Formula & Space group & System & Functional & Computed band gap [eV] & expt. \\
\hline
B$_2$GaInP$_3$Sb & Cm, #8 & - & HSE06 & 0.00 & - \\
ordered Ga$_{0.25}$Al$_{0.75}$P$_{0.25}$As$_{0.75}$ & Pm, #6 & - & HSE06 & 2.00 & - \\
O & P4$_2$/mnm, #136 & at 1.5 GPa & QSGW & 9.09 & - \\
barium tin oxide (Ba$_3$Sn$_2$O$_7$) & Cmmm, #65 & under biaxial strain of +2% in the (001) plane, other dimensions fixed & optB88-vdW & 1.77 & - \\
Y3InN & Pm-3m & +2.25% biaxial strain in the (001) plane & BEEF-vdW & 0.00 & - \\
GeO$_2$ & P1, #1 & - & HSE06 & 5.69 & GeO2 (amorphous): optical gap = 5.6 eV (absorption edge, fused glass) \\
CO$_3$Sr & R3m, #160 & (11$\bar{2}$0) biaxial strain, ε = -1.5% & HSE06 & 6.33 & - \\
BiMg$_2$O$_6$P & Cmcm, #63 & - & HISS+SOC & 5.18 & - \\
rhombohedral BiInRb$_{2}$I$_{6}$ & R3, no. 146 & at a pressure of 3 GPa & DSH & 1.72 & - \\
ordered Rb$_{0.75}$K$_{0.25}$I & Cmmm, #65 & (001) biaxial strain, ε = -2% & PBEsol & 3.81 & - \\
gallium bromide (GaBr) & C2/m, #12 & in the GaCl lattice & rVV10 & 0.00 & - \\
calcium zinc oxide (Ca$_3$ZnO$_4$) & Pm, #6 & - & HSE06 & 3.48 & - \\